{"formula": "cubic In2O3", "case": "complex formed by zirconium at the indium position and nitrogen at the oxygen position (Zr_In–N_O), charge state 0, C1 symmetry", "xc": "PBEsol at r²SCAN's lattice", "bond length N-Zr (at the defect) [Å]": 2.073}